{"compound": "ordered W0.5Mo0.5O2", "space_group": "Cmmm", "system": "-0.75% uniaxial strain parallel to [001]", "method": "PBEsol+DMFT", "largest lasting moment of a d shell in the paramagnet [μB]": 0.204, "largest instantaneous moment of a d shell [μB]": 1.678, "mass enhancement of the quasiparticles": 1.167}